DFT results

- HCHO* → CH2* + O* on Ru(0001) precovered with 1.3 cod nm⁻², 1.59 nm² cell, cod: 1,5-cyclooctadiene: harmonic transition-state theory on RPBE//rev-vdW-DF2 (remark: any barrier to entering the layer is left out) log₁₀ of the reaction probability per gas-surface collision at 300 °C, without blocking by the layer -6.5
- Cu(dmap)2* to Cu(CH3N(CH3)CH2CH(CH2)O)(dmap)* + H* step on Al-terminated θ-CuAl2(001) at a CH3CH(CH2)CH3 precoverage of 2.7 per nm², 1.83 nm² cell, dmap: 1-dimethylamino-2-propoxide: harmonic transition-state theory on RPBE//rev-vdW-DF2 (remark: the surface itself rearranges; the layer rearranges into a higher form than its reference, and a lower one may exist; the search may have missed a lower arrangement of the layer; any barrier to entering the layer is left out; may be too fast, as any rise to the separated fragments isn't counted) log₁₀ of the reaction probability per gas-surface collision at 300 °C, without blocking by the layer -22.7
- reaction MoCp(CO)2(NO)* → Mo(cyclo[CCHCHCHCH])(CO)2(NO)* + H* on Mo(110) precovered with 6.8 O per nm², slab cell with a surface area of 1.75 nm²: harmonic transition-state theory on rev-vdW-DF2 (remark: this method missed its lab check on clean surfaces' barriers; the barrier may be too high, as the path starts above the reactants' lowest state; may be too fast, as any rise to the separated fragments isn't counted) log₁₀ of the reaction probability per gas-surface collision at 300 °C, without blocking by the layer 0.0
- Si3H8* → SiH3SiHSiH3* + H* on the Mo/Si-terminated (110) surface of tetragonal MoSi2: harmonic transition-state theory on optB88-vdW//rev-vdW-DF2 (remark: the same calculation in rev-vdW-DF2 missed its lab check on barriers; it probably has a faster way to split) log10 γ at 300 °C, γ = reaction probability per gas-surface collision 0.0
- elementary step Ir(CH2CHCH2)(CO)3* → Ir(CH2CHCH)(CO)3* + H* on O-covered Ir(211) with 7.7 preadsorbed O atoms per nm², slab cell with a surface area of 1.82 nm²: harmonic transition-state theory on rev-vdW-DF2 (remark: this method missed its lab check on clean surfaces' barriers; a lower path, on which other bonds change too, may exist; the path may rise further; only an estimate, as no saddle converged; may be too fast, as any rise to the separated fragments isn't counted) log₁₀ of the reaction probability per gas-surface collision at 300 °C, without blocking by the layer 0.0
- SiH2I2(ads) → SiHI2(ads) + H(ads) on Si-terminated RhSi(011), MnP structure with axes b < a < c, at an Cl precoverage of 8.8 nm⁻², slab cell with a surface area of 1.58 nm²: harmonic transition-state theory on rev-vdW-DF2 (remark: this method missed its lab check on clean surfaces' barriers; any barrier to entering the layer is left out; no saddle, and the path may rise further) log₁₀ of the reaction probability per gas-surface collision at 300 °C, without blocking by the layer -3.0
- the reaction O2* → 2 O* on Rh(211) precovered with 1.7 (EtCp) per nm², 1.78 nm² cell: harmonic transition-state theory on optB88-vdW//rev-vdW-DF2 (remark: the same calculation in rev-vdW-DF2 missed its lab check on clean surfaces' barriers; any barrier to entering the layer is left out) log₁₀ of the reaction probability per gas-surface collision at 300 °C, without blocking by the layer 0.0
- TaI5(ads) → TaI4(ads) + I(ads) on TaSi2(10-12) (Si termination, Cl precoverage 7.9 nm⁻²), slab cell with a surface area of 1.53 nm²: harmonic transition-state theory on r2SCAN+rVV10//rev-vdW-DF2 (remark: the same calculation in rev-vdW-DF2 missed its lab check on clean surfaces' barriers; the surface itself rearranges; counts from the reactant's rearranged layer; the top may be too high, as its layer is in a higher form than the reactant's; may include a further rebuilding of the surface; any barrier to entering the layer is left out; only an estimate, as no saddle converged; may be too fast, as any rise to the separated fragments isn't counted) log₁₀ of the reaction probability per gas-surface collision at 300 °C, without blocking by the layer -8.4
- reaction Ni(tmeda)Cl2* → Ni(tmeda)Cl* + Cl* on Ni/Si-terminated NiSi(111) precovered with 2.6 Si per nm², 1.54 nm² cell, tmeda: tetramethylethylenediamine: harmonic transition-state theory on rev-vdW-DF2 (remark: this method missed its lab check on clean surfaces' barriers; the surface itself rearranges; may be too fast, as any rise to the separated fragments isn't counted; further bonds break past the saddle) log10 γ at 300 °C, γ = reaction probability per gas-surface collision 0.0
- SiH2Cl2(a) → SiH2Cl(a) + Cl(a) on Si-terminated t-WSi2(112) predosed to a coverage of 6.4 Br atoms/nm², slab cell with a surface area of 1.24 nm²: harmonic transition-state theory on r2SCAN+rVV10//rev-vdW-DF2 (remark: the same calculation in rev-vdW-DF2 missed its lab check on clean surfaces' barriers; the layer has a lower arrangement that the search missed; the surface itself rearranges) log₁₀ of the reaction probability per gas-surface collision at 300 °C, without blocking by the layer -19.0